DFT results

formula, space group, system, method, remark, result
monoclinic Ga2O3, -, "interstitial Pd diffusion, path: the lowest for long-range travel along one line, charge +2", r2SCAN, not checked against measurements, migration barrier 1.09 eV
reactant complex of the gas-phase ligand exchange Rh(C2H4)2Cp + AlCl3 → Rh(C2H4)2Cl + AlCpCl2, -, S = 0, PBE0-D3(BJ)//ωB97X-D3(BJ), not checked against measurements, enthalpy at 298 K relative to the separated reactants -112.6 kJ/mol
H transfer from adsorbed cyclo[CH2CH2CH2CHCH2CH2CHCH] to the Ir(211) surface to form adsorbed cod, -, "cod: 1,5-cyclooctadiene", r²SCAN+rVV10//rev-vdW-DF2, the same calculation in rev-vdW-DF2 missed its lab check, activation barrier from the adsorbed reactant 0.18 eV
gas-phase ion-pair formation e⁻ + SeMeBr → SeBr⁻ + CH3⁺ + e⁻, -, -, r²SCAN-D4//ωB97X-D3(BJ), not checked against measurements, thermochemical threshold energy at 0 K 10.16 eV
cubic Ta, No. 229, "free-standing (110) nanofilm (thickness 2.34 nm), 10 monolayers", r2SCAN, -, density of states at the Fermi level 1.27 states/(eV atom)
IrAl, Pm-3m, "free-standing 0.59 nm diameter [100] nanowire, 6 atoms per repeat, as Al3Ir3, 300 K, current along the wire", RPBE on rescaled r²SCAN geometries, "not checked against measurements; functionals differ widely on its moments; its moments gain little, and may vanish with more k-points", ballistic conductance 4.10 G₀; ballistic conductance per cross-sectional area 1.15 ×10¹⁵ S/m²; ratio to the bulk's ballistic conductance per area 3.34; ratio to the bulk's conductivity (at the same constant relaxation time) 2.23; share of the ballistic conductance in the majority spin channel 50 %
gaseous MoOF4, -, name: tetrafluorooxomolybdenum, ωB97X-D3(BJ), -, Hirshfeld charge on the Mo atom 1.13 e; Hirshfeld charge on the O atom -0.24 e; Hirshfeld charge on each F atom -0.22 e
YZnSn2, P4/nmm, r2SCAN structure, LAK, -, mean Fermi velocity 8.55 ×10⁵ m/s
"Co(CH2CHCH2)(CO)2 + HCl → CoH(CH2CHCH2)Cl(CO)2 (gas phase, oxidative addition)", -, -, r²SCAN-D4//ωB97X-D3(BJ), the same calculation in ωB97M-V missed its lab check on activation energies, "activation enthalpy at 298 K (from separated reactants, singlet path) 12.8 kJ/mol"
polar orthorhombic HfO2, No. 29, "v_Hf defect, charge -3, spin 1/2, about C1 symmetry, nucleus: Hf with 7 O at 2.02 to 2.24 Å, 2.11 Å from the atom with the most spin", PBEsol on HSE06 geometries, this charge is never the stable one; the electron may be partly the host's own, net spin on the atom (in its Voronoi cell) -0.009 electrons
zinc-blende BP, F-43m, "In on B's site, neutral", PBEsol (partly with r²SCAN force constants) + T-matrix, "not checked against measurements; from a small supercell, whose images affect the defect strongly", resonant phonon-scattering frequency 3.3 THz
the gas-phase reaction WOBr4 → WBr4 + O, -, -, PBE0-D3(BJ), not checked against measurements, bond dissociation enthalpy at 298 K 551.4 kJ/mol; reaction entropy at 298 K and 1 bar 147 J/(mol K)
porous carbon-doped oxide (SiCOH) with a methyl-to-silicon ratio of 2:3 (Si27C18O45H54 supercell), -, "one Xe atom, at rest in the lowest-energy site of one cell, centered 3.23 Å from the nearest atom of the pristine glass, shortest contact Xe–H 3.27 Å", r²SCAN+rVV10, the glass is a bond-switching model, harmonic wavenumber of the guest with the glass held still (highest mode) 30 cm-1; harmonic wavenumber of the guest with the glass held still (2nd highest mode) 20 cm-1; harmonic wavenumber of the guest with the glass held still (3rd highest mode) 20 cm-1
low-density non-crystalline InGaZnO4 (mass density 5.53 g/cm³), -, "Ga atom (bonded to 4 O; 2.37 Å from the defect) at interstitial H (charge -1; as a hydroxyl; nearest metals Ga at 2.4 Å, Ga at 2.5 Å, Zn at 2.5 Å, Zn at 2.7 Å and In at 2.9 Å)", HSE06 on r²SCAN geometries, "such values missed their lab check; a learned potential made the glass; metals trap two of the electrons, and in HSE06 such forms are almost never as stable as charge +1; includes a lasting rearrangement of the glass", quadrupole coupling C_Q of ⁷¹Ga -17.4 MHz
pristine (100) surface of TiN, -, "reaction MoCl5 → MoCl4* + Cl* at a full inhibitor layer of methanethiol (bound by MeSH → CH3S* + ½ H2; 6.2 per nm²), cell footprint 1.78 nm²", rev-vdW-DF2//r²SCAN+rVV10, not checked against measurements; other bonds change too, reaction energy (from the separated reactants to the adsorbed products) -1.98 eV
a shorted capacitor of wurtzite Al0.67Sc0.33N (0001) between Ti-ended TiN(111) electrodes, -, "6 cation planes thick, ordered alloy with zigzag chains of the rarer cation, rock-salt TiN strained to fit the film, abrupt single-domain model", PBEsol on r²SCAN+rVV10 geometries, not checked against measurements; the electrode is strained by up to 5.6%; the film is so thin that its interfaces distort its middle; a band edge may be pinned at the Fermi level, out-of-plane electric field in the film (negative if it opposes the polarization) 10.1 MV/cm
bare W(110) versus amorphous SiO2 with 4.1 OH per nm², -, "initial uptake of tricarbonyl(trimethylenemethane)ruthenium after the inhibitor 3-hexyne (100 Pa; a full layer wherever it stays), precursor at 10 Pa", transition-state theory on optB88-vdW//r²SCAN+rVV10 (no better than guessing on published processes), "r2SCAN+rVV10 missed its lab check on sticking probabilities; first steps on ideal surfaces, not a film's selectivity; one patch of a glass that a learned potential made; the reference surface relaxed to a lower form; the slab has a lower form; this approach missed its lab check on selectivity; uptake on W(110) is rough", log10 of the uptake rate on W(110) over that on SiO2 (150 °C) -27.1
the gas-phase reaction TiCp2Cl2 + H2 → TiCpHCl2 + CpH, -, -, ωB97M(2)//PBE0-D3(BJ), not checked against measurements, "activation enthalpy at 298 K (one step, from separated reactants) 202.8 kJ/mol"
perovskite SrTiO3 with 2 La for Sr and 1 Sr vacancy in 4 formula units, -, "lowest arrangement found, stress-free, space group Amm2, pseudocubic axes a ≤ b ≤ c", r²SCAN+rVV10, "not checked against measurements; the cell is polar, so this may be a frozen ferroelectric's response; omits the quantum motion that keeps real SrTiO3 non-polar; includes local shifts around the defects", ionic polarization from formal charges 7.3 μC/cm²
the gas-phase dissociative ionization e⁻ + Fe(OH) → Fe⁺ + OH + 2 e⁻, -, -, B2GP-PLYP-D3(BJ)//ωB97X-D3(BJ), not checked against measurements; a ground state's spin is unsure, thermochemical threshold energy at 0 K 11.13 eV
gas-phase ion-pair formation e⁻ + ZrF4(NCMe) → ZrF4⁻ + MeCN⁺ + e⁻, -, NCMe: acetonitrile, PBE0-D3(BJ)//ωB97X-D3(BJ), not checked against measurements, thermochemical threshold energy at 0 K 11.96 eV
chlorine substituting for oxygen in amorphous indium zinc oxide with In:Zn = 1:1, -, site average, r2SCAN, "a learned potential made the glass; not checked against measurements; some sites trap no further electrons; some of its traps are shallow in r2SCAN, and may ionise in a larger cell", transition level below conduction band (+1/-1) -1.18 eV
Al-doped polar orthorhombic ZrO2 (Pca2₁) with Al on 6.25% of cation sites and charge-compensating vacancies on 1.56% of O sites, -, "(001) thin film, 0% epitaxial strain, one Zr30Al2O63 SQS supercell, lowest unconstrained path found for ferroelectric switching of 32 f.u.", HSE06 on r²SCAN+rVV10 geometries, not checked against measurements, switching barrier 18.6 meV per formula unit
gas-phase dissociative electron attachment e⁻ + Ga(iPr) → Ga⁻ + iPr, -, -, B2GP-PLYP-D3(BJ)//ωB97X-D3(BJ), not checked against measurements; an atom's spin-orbit lowering may be too small, thermochemical threshold energy at 0 K 2.08 eV
gas-phase reaction Mo(OH)5 → Mo(OH)4 + OH, -, -, ωB97M-V//PBE0-D3(BJ), not checked against measurements, bond dissociation enthalpy at 298 K 344.1 kJ/mol; Gibbs energy of reaction at 298 K and 1 bar 292 kJ/mol; Gibbs energy of reaction at 500 K and 1 bar 257 kJ/mol; Gibbs energy of reaction at 700 K and 1 bar 223 kJ/mol
second transition state in the aqueous cleavage of the Si-H bond of Si(OSiH3)(SiH3)(OH)-H (a cluster model of silicon with oxygen) by HF2⁻, -, "3 further explicit waters, etchant at 1 mol/L, associative path; at this point: Si-H breaks and H transfer", ωB97M-V/SMD//B3LYP-D4, -, Si-H Wiberg bond order (bond to the leaving group) 0.40; intrinsic atomic orbital charge on the central Si 1.43 e; intrinsic atomic orbital charge on the leaving H -0.34 e
gas-phase ion-pair formation e⁻ + GaMe3(AsH3) → GaMe3⁻ + AsH3⁺ + e⁻, -, -, r²SCAN-D4//ωB97X-D3(BJ), not checked against measurements, thermochemical threshold energy at 0 K 10.01 eV
"hydroxylated monoclinic ZrO2(-111), with 4.5 bridging OH per nm²", -, "reaction O-[C3H9Si]* + HfCl4 → O-HfCl3* + [C3H9Si]Cl at a full inhibitor layer of (dimethylamino)trimethylsilane (bound by SiMe3(NMe2) + H* → SiC3H9* + C2H7N; 3.0 per nm²), 1.33 nm² cell", r²SCAN+rVV10, not checked against measurements, reaction energy (from the separated reactants to the adsorbed products) -0.65 eV; reaction energy (from the separated reactants to the separated products) -0.94 eV
tungstenite (WS2), No. 194, "v_S-Cl_S, 2H polytype, at the measured lattice, charge -1, atom: S with 3 W at 2.40 to 2.46 Å and 1 Cl at 3.10 Å, 3.1 Å from the defect", r²SCAN ΔSCF, "such values missed their lab check, which had only other elements", core-level S 2p binding-energy shift (relative to the perfect crystal) -0.65 eV; initial-state part of the S 2p shift (relative to the perfect crystal) -0.57 eV; final-state (screening) part of the S 2p shift (relative to the perfect crystal) -0.08 eV
tetragonal Al3 Hf1, No. 139, "Al_i defect, D0_22 structure", r2SCAN, not checked against measurements, effective formation energy (stoichiometric crystal at 300 °C) 0.96 eV
"metal-insulator-metal stack (amorphous SiO2, Ru(0001) electrodes, O excess of 1.1 atoms/nm²)", -, O atom (bonded to 2 Si at 1.59 to 1.62 Å with an angle of 161°; 5.0 Å into the amorphous SiO2 from the electrode's outer plane) in a stack, r²SCAN ΔSCF, atoms' shifts narrowly missed their lab check; one small model of the interface; the shift's zero is unsure by a few tenths of an eV, core-level O 1s binding-energy shift (relative to the mean line 3 to 5.5 Å from the metal in the amorphous SiO2) 0.66 eV
Mo3Al, Pm-3n, H trapped at a vacancy of Mo, PBEsol on rescaled r²SCAN geometries, not checked against measurements, log10 of the vacancies per host atom needed to trap half of the H (100 °C) -11.9; log10 of the vacancies per host atom needed to trap half of the H (400 °C) -6.7; log10 of the vacancies per host atom needed to trap half of the H (800 °C) -4.3